First-principles data

HfZrO4 [Pc], Si on Hf's site next to a vacancy of O, on the O site with 2 Hf + 1 Zr neighbours at a mean 2.11 Å, net spin 1 μB at charge -1 and 0 μB at charge -2 | DD-r2SCAN (remark: it has rearranged away from the named sites; a lower electronic state was found; such values missed their lab check) | Franck–Condon relaxation energy in charge state -1 after a vertical transition from charge state -2: 1.03 eV | S<sub>HR</sub> in charge state -1, from the geometry of charge state -2: 38 | effective vibrational energy ħΩ of the charge -1 state along the -1/-2 configuration coordinate: 22 meV | Franck–Condon relaxation energy in charge state -2 after a vertical transition from charge state -1: 0.94 eV | S<sub>HR</sub> in charge state -2, from the geometry of charge state -1: 25 | effective vibrational energy ħΩ of the charge -2 state along the -1/-2 configuration coordinate: 30 meV
an In vacancy near the interface of HfO2 on In-terminated InAs(001), 3.5 Å into the InAs from interface 2, the lower cation-terminated (001) face of InAs against HfO2, at a site bonded to 4 As | HISS (remark: one site in one model; one charge is only metastable; a nearby site is lower; a lower state of another sort isn't counted; the same calculation in HSE06 missed its lab check) | -2/-3 trap level above the InAs valence band edge: 0.74 eV
SiO2 on Si0.5Ge0.5(001) strained to Si, Si dangling bond (backed by two Si and one Ge, a centre of the Pb family) near the interface, 0.9 Å into the Si0.5Ge0.5 from interface 1, total charge 0, reaction: Si-H + HF → Si-F + H2 | r2SCAN+rVV10 (remark: one path at one site in one model; the products have a lower arrangement; not checked against measurements) | reverse reaction barrier: 1.97 eV | energy change of the reaction (products minus reactants): -0.46 eV
corundum (Al<sub>2</sub>O<sub>3</sub>), Hf-C pair (Hf<sub>Al</sub>–C<sub>O</sub>), charge 0, spin 1/2, about C1 symmetry, nucleus: O with 4 Al at 1.87 to 1.94 Å, 2.83 Å from the atom with the most spin | PBEsol on HSE06 geometries (remark: the sign means little, as η is near 1) | ¹⁷O NQCC: 2.01 MHz
F-substituted GaN(0001) (1.0 N per nm² → 3 F each, F/Ga_top = 3/4), reaction N(surface) + 3 HF(g) → 3 F(surface) + NH3(g), 1.05 nm² cell | rev-vdW-DF2//r2SCAN+rVV10 (remark: not checked against measurements; a rebuilt layer, which a real surface needn't reach; the polar slab has an unscreened field) | average ΔE of reaction over the coverage range from zero to the present coverage: -2.68 eV
Hf<sub>2</sub>Si<sub>2</sub>O<sub>5</sub>N<sub>2</sub> (amorphous), reaction Hf-O + H2 → Hf-H + H-O of one molecule with one Hf-O bond, at one 2.11 Å bond picked for a low product, with the attacked Hf bonded to 4 O and 2 N, and the leaving O to 3 Hf at angles of 91° and 122° to the bond, before the molecule comes | r2SCAN+rVV10 (remark: a learned potential made the glass) | Bader effective charge of the Hf being attacked: 2.53 e | AIM charge on the departing oxygen atom: -1.33 e
amorphous In-Ga-O with In:Ga = 1:5, Ga atom (bonded to 4 O at 1.82 to 1.93 Å), defect-free, quenched sample 7 | r2SCAN with semicore states (remark: such values missed their lab check; a learned potential made the glass; the sign means little, as η is near 1) | quadrupole interaction constant C_Q of the ⁷¹Ga nucleus: 24.1 MHz
pristine Pd(111), Cl atom (in Cl3Si; bonded to Si; one of 2 alike) of reacted SiHCl3 (split into Cl3Si (on Pd) and H (on Pd)), coverage 0.95 per nm² | RPBE ΔSCF on r2SCAN+rVV10 geometries (remark: its lab check passed, but had no case like this; other products may be lower) | Cl 2p3/2 binding energy (referenced to the Fermi level, calibrated to one measured line): 198.30 eV
an O vacancy with added S near the interface of amorphous Al2O3 on amorphous SiO2, 0.6 Å into the amorphous Al2O3 from interface 1 | HSE06 hybrid DFT (remark: one site in one model; shallow levels aren't counted; includes a wider rearrangement of the stack; a more oxidized form may be more stable; its depth differs with its charge) | lowest-formation-energy charge state with the Fermi level at the valence band edge of amorphous Al<sub>2</sub>O<sub>3</sub>: 3 e | equilibrium charge state at E<sub>F</sub> = E<sub>C</sub> in a-Al<sub>2</sub>O<sub>3</sub>: 0.00 e
silicon dangling bond with back bonds to two silicon atoms and one oxygen atom near the interface of HfO<sub>2</sub>/nitrided SiO<sub>2</sub> on (001) silicon, 0.4 Å into the Si from interface 1, the upper (001) face of Si against SiO2, total charge 0, reaction: Si• + H2 → Si-H + H | r2SCAN+rVV10 (remark: one path at one site in one model; the same calculation in HSE06 missed its lab check) | ΔE(∞), reactants and products each at infinite separation: 1.00 eV
fluorine-passivated Si(100)-2×1 surface with a single F on every dimer atom, surface Si atom (bonded to F and 2 Si, and to O of the adsorbate; 1.4 Å below the adsorbate-free surface's top heavy atom; one of 3 alike) beside reacted RuO4 (split into O2Ru (on Si) and 2 × O (on Si)), coverage 0.85 per nm² | r2SCAN on r2SCAN+rVV10 geometries (remark: other products may be lower) | ground-state QTAIM charge of Si: 1.59 e | Si Bader charge (core-hole state, incl. hole charge): 0.93 e | max–min spread in initial-state Si 2p3/2 chemical shifts among like atoms: 0.11 eV
zinc-blende InP [F-43m], Cd on In's site next to a vacancy of P, in its lowest form at each charge | DD-r2SCAN | lowest eigenvalue of the elastic dipole tensor in charge state 0 (positive for lattice expansion): -9.4 eV | P<sub>2</sub> (q = 0), elastic dipole tensor eigenvalue with P<sub>1</sub> ≤ P<sub>2</sub> ≤ P<sub>3</sub> (positive for expansion): -3.1 eV | elastic dipole tensor, max. principal value (q = 0, > 0 for expansion): -2.0 eV
amorphous In-Ga-Zn oxide (In:Ga:Zn = 5:1:6), Zn atom (bonded to 3 O; to 4 O without the defect; 1.85 Å from the defect) at an O vacancy with one H 2.7 Å away (charge -1; as H on metal; the missing O was bonded to 2 In and 2 Zn; the metals nearest to the vacant site are In at 1.7 Å, Zn at 1.9 Å, In at 2.0 Å, Zn at 2.7 Å and Ga at 3.6 Å) | LAK on r2SCAN geometries (remark: such values missed their lab check; a learned potential made the glass; it may ionize in a larger cell; metals trap two of the electrons, and in HSE06 such forms are almost never as stable as charge +1) | ⁶⁷Zn NMR quadrupolar coupling parameter C_Q: -19.8 MHz
Ru(0001) slab with H adatoms in threefold fcc sites at full monolayer coverage, surface Ru atom (bonded to 3 H and 9 Ru, and to Hf of the adsorbate; level with the adsorbate-free surface's top heavy atom) beside reacted Hf(OEt)4 (turned into C8H21HfO4 (with H from the slab, on Ru)), coverage 0.63 per nm² | r2SCAN on r2SCAN+rVV10 geometries (remark: other products may be lower) | ground-state QTAIM charge of Ru: 0.18 e | Ru Bader charge (core-hole state, incl. hole charge): -0.13 e
amorphous In-Ga-Zn oxide (In:Ga:Zn = 2:3:1), O atom (bonded to 1 In and 2 Ga; 2.82 Å from the defect) at an O vacancy with one H 4.2 Å away (charge -1; as H on metal; the missing O was bonded to 2 In and 2 Ga; the metals nearest to the vacant site are In at 1.6 Å, Zn at 1.8 Å, Ga at 1.9 Å, Ga at 3.1 Å and Ga at 3.6 Å) | HSE06 on r2SCAN geometries (remark: such values missed their lab check; a learned potential made the glass; it may ionize in a larger cell; metals trap two of the electrons, and in HSE06 such forms are almost never as stable as charge +1) | ¹⁷O QCC (C_Q): 5.15 MHz
the aqueous cleavage of the Ta-O bond of TaO(OH)2-OTaO(OH)2 (a cluster model of Ta2O5) by HF2⁻, 6 further explicit waters, etchant at 1 mol/L, a path on which the metal first binds the new group | PBE0-D3(BJ)/SMD//B3LYP-D4 (remark: this method missed its lab check; includes the metal's uptake of water; the metal may hold too few waters; forms with a further bridge, which can be much lower, were left out) | relative Gibbs energy of IM3 (bond unbroken, new non-aqua ligand on the metal center, separated reactants = 0, 25 °C): -103.3 kJ/mol | G(product complex) − G(separated reactants) at 25 °C: -105.8 kJ/mol
AlN (aluminum nitride), vacancy-B pair (v<sub>N</sub>–B<sub>Al</sub>), net spin 1 μB at charge +2 and 0 μB at charge +1 | HISS (remark: such barriers missed their lab check, and real ones can be far lower) | activation barrier for capture of an electron at charge +2, Marcus model: 2.27 eV | classical hole trapping barrier from configuration-coordinate potential energy curves, defect charge +1 before capture: 0.14 eV | E<sub>b</sub> (Marcus), hole capture, q = +1: 0.11 eV
α-cristobalite SiO2(101) with 4.9 single silanols per nm², band of the bend of OH bonded to Hf and Si (mixed with the Si-O stretch of O bonded to Hf and Si; one mode per cell) at the reacting site before the step O-HfCl(OH)2* + H2O → O-Hf(OH)3* + HCl (earlier: HfCl4 binds at O-H and loses Cl as HCl, then H2O replaces the grafted group's Cl with OH, releasing HCl (twice)), 1.6 nm² cell | DFT (PBEsol) (remark: not checked against measurements; rough, from few k-points) | infrared band strength per cell, summed over the two in-plane axes: 380 km/mol
single Fe adatom at a densely packed step edge of Mo(110) | DFT (PBEsol) (remark: the same calculation in r2SCAN+rVV10 missed its lab check on barriers) | migration barrier on the upper terrace, by hopping: 0.489 eV | migration barrier along the step bottom, by hopping: 0.504 eV | step-descent barrier by hopping, from the upper step edge: 1.030 eV | Ehrlich–Schwoebel barrier for hopping (step-descent saddle energy minus terrace saddle energy): 0.811 eV | exchange barrier for interlayer transport down the step, measured from the upper-edge site: 0.744 eV | E<sub>ES</sub> (exchange), descent saddle relative to terrace saddle: 0.525 eV
β-Ga<sub>2</sub>O<sub>3</sub>, H-vacancy pair (H<sub>i</sub>–v<sub>Ga</sub>), on the Ga site with 4 O neighbours at a mean 1.84 Å, net spin 1 μB at charge +1 and 2 μB at charge 0, in a metastable form at charge +1 | r2SCAN meta-GGA (remark: may be a broken-symmetry spin state; one charge is never the lowest (negative U); the spin is unsure; such energies were too low in their lab check) | E<sub>em</sub> for electron capture at q = +1 (vertical, if radiative): 1.97 eV
w-Al<sub>0.67</sub>Sc<sub>0.33</sub>N:(Si,C) with Si substituting 4.17% of cations and C substituting 4.17% of anions, stress-free, one quasi-random Al30Sc16Si2C2N46 cell, uniform polarization reversal through the layered hexagonal structure | DFT-LDA (remark: the same calculation in r2SCAN+rVV10 missed its lab check; real films switch at far lower fields) | homogeneous-switching coercive field from the path's steepest slope, forward: 10.5 MV/cm | backward-switching intrinsic E<sub>c</sub>, from the steepest gradient of the energy–polarization path: 9.0 MV/cm
cubic Y<sub>2</sub>O<sub>3</sub>, N-Al pair (N<sub>O</sub>–Al<sub>Y</sub>), charge +2, C1 symmetry, local vibrational mode: the 5th highest of 5 | r2SCAN meta-GGA (remark: its lab check passed, but had no case like this; may lie within the host's longitudinal optical band) | harmonic ¹⁴N → ¹⁵N isotope shift for the defect N atom: -2.4 1/cm | harmonic wavenumber shift Δν for ¹⁸O-for-¹⁶O substitution at one oxygen atom 1.81 Å from the defect's aluminum: -14.7 1/cm
cassiterite (SnO<sub>2</sub>), Zn-N pair (Zn<sub>Sn</sub>–N<sub>O</sub>), charge -2, spin 1/2, about C2v symmetry, nucleus: N with 1 Zn at 2.06 Å and 2 Sn at 2.08 Å, part of the defect and with the most spin | HSE06 hybrid DFT | N<sub>p</sub>↑ − N<sub>p</sub>↓ in the atom's PAW sphere: 0.587 electrons
transition state for the protolysis reaction ZrCl<sub>4</sub> + (CH<sub>3</sub>)<sub>3</sub>CNH<sub>2</sub> → Zr((CH<sub>3</sub>)<sub>3</sub>CNH)Cl<sub>3</sub> + HCl in the gas phase, singlet path | ωB97X-D3(BJ) | bond-breaking Zr···Cl distance: 3.14 Å | Zr–Cl Mayer BO (bond being broken): 0.22 | bond-breaking H···N distance: 2.37 Å | H–N Mayer BO (bond being broken): 0.00 | incipient Zr–N bond distance: 2.00 Å | Mayer bond order between the bond-forming Zr and N atoms: 1.05